{"formula": "orthorhombic BaCuLaSe3", "sg": "Pnma, orthorhombic", "xc": "HSE06 with spin-orbit coupling where it matters, averaged at 300 K, over all directions", "average effective mass of holes with the HSE06 hybrid functional [m_0]": 1.08}
{"formula": "orthorhombic BeCdS2", "sg": "Pna2_1, orthorhombic", "case": "carriers: holes", "xc": "HSE06 with spin-orbit coupling where it matters, averaged at 300 K, over all directions", "average effective mass of holes with the HSE06 hybrid functional [m_0]": 1.02}
{"formula": "hexagonal GaInS3", "sg": "P6_1, hexagonal", "xc": "HSE06 with spin-orbit coupling where it matters, averaged at 300 K, over all directions", "average effective mass of holes with the HSE06 hybrid functional [m_0]": 3.03}
{"formula": "monoclinic Se4Sn3Sr", "sg": "Pm, monoclinic", "xc": "HSE06 with spin-orbit coupling where it matters, averaged at 300 K, over all directions", "average effective mass of holes with the HSE06 hybrid functional [m_0]": 0.28}
{"formula": "tetragonal BeGa2S4", "sg": "I-42m, tetragonal", "xc": "HSE06 with spin-orbit coupling where it matters, averaged at 300 K, over all directions", "average effective mass of holes with the HSE06 hybrid functional [m_0]": 1.15}
{"formula": "monoclinic Cu2S2SiTe2Zn", "sg": "C2, monoclinic", "xc": "HSE06 with spin-orbit coupling where it matters, averaged at 300 K, over all directions", "average effective mass of holes with the HSE06 hybrid functional [m_0]": 0.69}
{"formula": "triclinic CuGe12P3Si16", "sg": "P1, triclinic", "xc": "HSE06 with spin-orbit coupling where it matters, averaged at 300 K, over all directions", "average effective mass of holes with the HSE06 hybrid functional [m_0]": 0.37}
{"formula": "MgGa2SiN4", "sg": "I-42m", "xc": "HSE06 with spin-orbit coupling where it matters, averaged at 300 K, over all directions", "average effective mass of holes with the HSE06 hybrid functional [m_0]": 1.16}
{"formula": "rhombohedral CdInPS", "sg": "R3m, rhombohedral", "xc": "HSE06 with spin-orbit coupling where it matters, averaged at 300 K, over all directions", "average effective mass of holes with the HSE06 hybrid functional [m_0]": 0.52}
{"formula": "orthorhombic AlNO2Zn2", "sg": "Cmc2_1, orthorhombic", "case": "carriers: holes", "xc": "HSE06 with spin-orbit coupling where it matters, averaged at 300 K, over all directions", "average effective mass of holes with the HSE06 hybrid functional [m_0]": 1.31}
{"formula": "orthorhombic HfPbS3", "sg": "Pnma, orthorhombic", "xc": "HSE06 with spin-orbit coupling where it matters, averaged at 300 K, over all directions", "average effective mass of holes with the HSE06 hybrid functional [m_0]": 0.84}
{"formula": "triclinic Ag2GaInS3Se", "sg": "P1, triclinic", "xc": "HSE06 with spin-orbit coupling where it matters, averaged at 300 K, over all directions", "average effective mass of holes with the HSE06 hybrid functional [m_0]": 0.83}
{"formula": "monoclinic Ag2MgSe4Si", "sg": "Pc, monoclinic", "case": "carriers: holes", "xc": "HSE06 with spin-orbit coupling where it matters, averaged at 300 K, over all directions", "average effective mass of holes with the HSE06 hybrid functional [m_0]": 1.43}
{"formula": "monoclinic AgCuIn2Se2Te2", "sg": "C2, monoclinic", "xc": "HSE06 with spin-orbit coupling where it matters, averaged at 300 K, over all directions", "average effective mass of holes with the HSE06 hybrid functional [m_0]": 0.45}
{"formula": "Sr2P2Se6", "sg": "P21/c", "xc": "HSE06 with spin-orbit coupling where it matters, averaged at 300 K, over all directions", "average effective mass of holes with the HSE06 hybrid functional [m_0]": 1.98}
{"formula": "tetragonal BeHgTe2", "sg": "I-42d, tetragonal", "xc": "HSE06 with spin-orbit coupling where it matters, averaged at 300 K, over all directions", "average effective mass of holes with the HSE06 hybrid functional [m_0]": 0.45}
{"formula": "cubic Cd4SeTe3", "sg": "P-43m, cubic", "xc": "HSE06 with spin-orbit coupling where it matters, averaged at 300 K, over all directions", "average effective mass of holes with the HSE06 hybrid functional [m_0]": 0.57}
{"formula": "CuGa3As2Te2", "sg": "P-4m2", "xc": "HSE06 with spin-orbit coupling where it matters, averaged at 300 K, over all directions", "average effective mass of holes with the HSE06 hybrid functional [m_0]": 0.35}
{"formula": "half-Heusler PtSbSc", "xc": "HSE06 with spin-orbit coupling where it matters, averaged at 300 K, over all directions", "average effective mass of holes with the HSE06 hybrid functional [m_0]": 0.31}
{"formula": "monoclinic N4SiSnZn2", "sg": "Pc, monoclinic", "case": "carriers: holes", "xc": "HSE06 with spin-orbit coupling where it matters, averaged at 300 K, over all directions", "average effective mass of holes with the HSE06 hybrid functional [m_0]": 1.02}
{"formula": "chalcopyrite copper aluminum telluride", "xc": "HSE06 with spin-orbit coupling where it matters, averaged at 300 K, over all directions", "average effective mass of holes with the HSE06 hybrid functional [m_0]": 0.49}
{"formula": "tetragonal BaPt2S3", "sg": "P4_12_12, tetragonal", "xc": "HSE06 with spin-orbit coupling where it matters, averaged at 300 K, over all directions", "average effective mass of holes with the HSE06 hybrid functional [m_0]": 1.33}
{"formula": "Cd4ZnS5", "sg": "R3m", "xc": "HSE06 with spin-orbit coupling where it matters, averaged at 300 K, over all directions", "average effective mass of holes with the HSE06 hybrid functional [m_0]": 1.12}
{"formula": "tetragonal Ga4Sb2SeSn", "sg": "I-4, tetragonal", "case": "carriers: holes", "xc": "HSE06 with spin-orbit coupling where it matters, averaged at 300 K, over all directions", "average effective mass of holes with the HSE06 hybrid functional [m_0]": 0.22}
{"formula": "calcite LuBO3", "sg": "R-3c", "case": "carriers: holes", "xc": "HSE06 with spin-orbit coupling where it matters, averaged at 300 K, over all directions", "average effective mass of holes with the HSE06 hybrid functional [m_0]": 1.66}
{"formula": "tetragonal Al2AsSb", "sg": "P-4m2, tetragonal", "xc": "HSE06 with spin-orbit coupling where it matters, averaged at 300 K, over all directions", "average effective mass of holes with the HSE06 hybrid functional [m_0]": 0.39}
{"formula": "tetragonal lanthanum copper oxytelluride", "sg": "P4/nmm, tetragonal", "xc": "HSE06 with spin-orbit coupling where it matters, averaged at 300 K, over all directions", "average effective mass of holes with the HSE06 hybrid functional [m_0]": 0.48}
{"formula": "tetragonal GeIn2Te", "sg": "I-42d, tetragonal", "xc": "HSE06 with spin-orbit coupling where it matters, averaged at 300 K, over all directions", "average effective mass of holes with the HSE06 hybrid functional [m_0]": 0.39}
{"formula": "cubic BiRhS", "sg": "P2_13, cubic", "xc": "HSE06 with spin-orbit coupling where it matters, averaged at 300 K, over all directions", "average effective mass of holes with the HSE06 hybrid functional [m_0]": 0.38}
{"formula": "BiGaTe", "sg": "Pnma", "xc": "HSE06 with spin-orbit coupling where it matters, averaged at 300 K, over all directions", "average effective mass of holes with the HSE06 hybrid functional [m_0]": 0.28}
{"formula": "trigonal AgP2SmZn", "sg": "P3m1, trigonal", "xc": "HSE06 with spin-orbit coupling where it matters, averaged at 300 K, over all directions", "remark": "without spin-orbit coupling", "average effective mass of holes with the HSE06 hybrid functional [m_0]": 0.26}
{"formula": "monoclinic Ge2P3SbZn2", "sg": "C2, monoclinic", "xc": "HSE06 with spin-orbit coupling where it matters, averaged at 300 K, over all directions", "average effective mass of holes with the HSE06 hybrid functional [m_0]": 0.40}